1. wurtzite BeO in P6₃mc, substitutional Nb on the Be site: G₀W₀@r2SCAN + r2SCAN relaxation energies (remark: less sure for a partly filled d or f shell; an unsure finite-size correction; the host's gap may be too narrow; not converged with the cell's size; not checked against measurements) (2+/3+) level relative to the valence band maximum 3.26 eV, (4-/3-) level relative to the valence band maximum 10.11 eV
2. diamond (C), Al–vacancy pair, total magnetic moment 0 μB for q = +1 and 1 μB for q = 0: r2SCAN meta-GGA (remark: this method missed its lab check) (0/1+) level relative to the valence band maximum 0.32 eV, (0/1+) level's depth below the conduction band minimum 4.04 eV
3. Zn4SeS3 in P-43m, interstitial Cl, an ordered alloy: DD-RSH-CAM (remark: a lower state may be missing; the guest may have taken a host atom's site; this method missed its lab check) (1-/1+) level relative to the valence band maximum 1.94 eV, (1-/1+) level's depth below the conduction band minimum 1.76 eV
4. periclase (MgO), O self-interstitial, total magnetic moment 1 μB for q = +1 and 0 μB for q = 0: DD-r2SCAN (0/1+) level relative to the valence band maximum 1.49 eV, (0/1+) level's depth below the conduction band minimum 7.13 eV
5. diamond cubic Si, Si self-interstitial, total magnetic moment 0 μB for q = 0 and 1 μB for q = -1: r2SCAN meta-GGA (remark: one charge would lose its carrier to a band; this method missed its lab check) (1-/0) level relative to the valence band maximum 0.79 eV, (1-/0) level's depth below the conduction band minimum -0.01 eV
6. CuAu-ordered Ga₀.₅Al₀.₅As in P-4m2, substitutional Nb on the Ga site, chemically ordered alloy: r2SCAN with HSE06 band edges (remark: less sure for a partly filled d or f shell) (0/1+) level relative to the valence band maximum 0.56 eV, (0/1+) level's depth below the conduction band minimum 1.28 eV
7. 1T-HfS₂ in P-3m1, substitutional Ba on the Hf site: r2SCAN+rVV10 with HSE06 band edges (remark: not converged with the cell's size; a lower state may be missing; a charge may not be stable) (1-/0) level relative to the valence band maximum 1.47 eV, (1-/0) level's depth below the conduction band minimum 0.39 eV
8. YAG (Y₃Al₅O₁₂) in Ia-3d, substitutional Ce on the Y site: r2SCAN with HSE06 band edges (remark: less sure for a partly filled d or f shell; the host's gap may be too narrow; not checked against measurements) (0/1+) level relative to the valence band maximum 3.46 eV, (0/1+) level's depth below the conduction band minimum 2.79 eV; vs experimental value: Y3Al5O12 (garnet, Ia-3d): defect level above the valence band = 2.4 eV (for Ce, deep donor (0/+), Ce3+/Ce4+, on Y site, photoconductivity onset), defect level above the valence band = 2.4 eV (for Ce, deep donor (0/+), Ce3+/Ce4+, Y site, photoconductivity onset)